Simulation summary

* Si2Cl6* → SiCl2SiCl3* + Cl* over Si-terminated tetragonal MoSi2(112) in the presence of 1.8 C6H6 per nm², in-plane cell area 1.65 nm²: harmonic transition-state theory on RPBE//rev-vdW-DF2 (remark: may be too fast, as any rise to the separated fragments isn't counted) log10 of the reaction probability per collision from the gas (300 °C, if the layer doesn't block it) -15.9
* reaction Ru(acac)3* → Ru(CH3C(O)CHC(CH2)O)(acac)2* + H* on Ru(0001) predosed with 5.7 NH per nm², 1.59 nm² cell, acac: acetylacetonate: harmonic transition-state theory on rev-vdW-DF2 (remark: this method missed its lab check on clean surfaces' barriers; any barrier to entering the layer is left out; may be too fast, as any rise to the separated fragments isn't counted) log10 of the reaction probability per collision from the gas (300 °C, if the layer doesn't block it) 0.0
* the reaction MoCp(CO)2(NO)* → Mo(CO)2(NO)* + (Cp)* on Mo(110) precovered with 6.8 O per nm², 1.75 nm² cell: harmonic transition-state theory on RPBE//rev-vdW-DF2 (remark: DFT didn't follow the whole path; the saddle is mainly another motion than the bond's breaking; may be too fast, as any rise to the separated fragments isn't counted) log10 of the reaction probability per collision from the gas (300 °C, if the layer doesn't block it) -16.2
* reaction Rh(CH2CHCH2)(CO)2* → Rh(CO)2* + CH2CHCH2* on Si-terminated MnP-type RhSi(011) (axes b < a < c) precovered with 3.8 CH2CHCH2 per nm², in-plane cell area 1.58 nm²: harmonic transition-state theory on rev-vdW-DF2 (remark: this method missed its lab check on clean surfaces' barriers; the layer has a lower arrangement that the search missed; the saddle has no imaginary mode on a rigid slab; the surface itself rearranges; any barrier to entering the layer is left out; may be too fast, as any rise to the separated fragments isn't counted) log10 of the reaction probability per collision from the gas (300 °C, if the layer doesn't block it) 0.0
* dissociation of adsorbed CH3CH(CH3)OH into adsorbed CH3CH(CH3)O and H on CH2CHCH2-precovered Rh(111) (3.0 CH2CHCH2 per nm²), in-plane cell area 1.01 nm²: harmonic transition-state theory on rev-vdW-DF2 (remark: this method missed its lab check on clean surfaces' barriers; any barrier to entering the layer is left out; may be too fast, as any rise to the separated fragments isn't counted) log10 of the reaction probability per collision from the gas (300 °C, if the layer doesn't block it) -3.4
* reaction AlH(CH3)2* → Al(CH3)2* + H* on Al-terminated γ-TiAl(110) precovered with 8.8 Cl per nm², in-plane cell area 1.37 nm²: harmonic transition-state theory on optB88-vdW//rev-vdW-DF2 (remark: the same calculation in rev-vdW-DF2 missed its lab check on clean surfaces' barriers; the layer has a lower arrangement that the search missed; the surface itself rearranges; counts from the reactant's rearranged layer; the top may be too high, as its layer is in a higher form than the reactant's; the search may have missed a lower arrangement of the layer; may include a further rebuilding of the surface; the layer is metastable; any barrier to entering the layer is left out) log10 of the reaction probability per collision from the gas (300 °C, if the layer doesn't block it) 0.0
* elementary step Ir(CH2CHCH2)3* → Ir(CH2CHCH2)2(CH2CCH2)* + H* on O-covered Ir(111) with 7.4 preadsorbed O atoms per nm², in-plane cell area 1.61 nm²: harmonic transition-state theory on r²SCAN+rVV10//rev-vdW-DF2 (remark: the same calculation in rev-vdW-DF2 missed its lab check on clean surfaces' barriers; the barrier may be far too high, as the path may not begin at the reactant's lowest pose; any barrier to entering the layer is left out; may be too fast, as any rise to the separated fragments isn't counted) log10 of the reaction probability per collision from the gas (300 °C, if the layer doesn't block it) 0.0
* reaction Ti(N(CH3)2)2Cl2* → Ti(N(CH3)2)2Cl* + Cl* on Si-terminated C54-TiSi2(111) precovered with 8.8 Si per nm², in-plane cell area 1.36 nm²: harmonic transition-state theory on RPBE//rev-vdW-DF2 (remark: DFT didn't follow the whole path; may be too fast, as any rise to the separated fragments isn't counted) log10 of the reaction probability per collision from the gas (300 °C) -15.5